Computed values

GeMg$_{4}$Sn (R$\bar{3}$m) by PET-OMAD-S (machine-learned potential) => bulk modulus 45 GPa
Co$_{2}$Si$_{2}$Ta (Fmmm) by PET-OMat-S (machine-learned potential) => highest zone-centre vibration of the computed cell 541.5 cm⁻¹
As$_{3}$GaIn$_{3}$Sb (Amm2) by HSE06 => bulk modulus 56 GPa
Zr2PbGeS6Se2 (Cm), +1% biaxial strain in the (100) plane by PET-MAD-S 1.6+D3(BJ) (machine-learned potential) (remark: without LO-TO splitting) => top optical phonon 526 cm-1